Calculated properties

LDA gives the (1 0 0) ScTaO₄ surface (Pmn2₁, #31) (7.8 Å thick) (remark: doubtful: it includes the strain energy of another functional's geometry) a surface energy of 0.67 J/m².
HSE06 predicts that the (110) surface of Sc3Zn4Al2 (C2/m) (7.7 Å film) (remark: doubtful: it includes the strain energy of another functional's geometry) has a surface energy of 1.61 J/m².
PBEsol predicts that the (1 1 0) La₃Pd surface (Cmcm, #63) (7.3 Å thick) has a surface energy of 1.05 J/m².
rev-vdW-DF2 gives the (1 0 0) Ti₃Ta surface (Imm2, #44) (4.2 Å thick) (remark: doubtful: it includes the strain energy of another functional's geometry) a surface energy of 2.20 J/m².